Computed values

According to DFT-LDA, the platinum arsenide PtAs₂ [Pa3̄] has a calculated minimum direct energy gap of 0.941 eV. According to DFT-LDA, the yttrium tantalum selenide YTaSe₄ [P2/c] has a calculated minimum direct energy gap of 0.631 eV.